We ran r2SCAN+U on cubic Al₄CoO₈Zn (F-43m, #216) and found that its atomic volume is 9.5 Å³/atom. We ran r²SCAN on trigonal O₆ScTeY (P-31c, #163) and found that its atomic volume is 12.9 Å³/atom.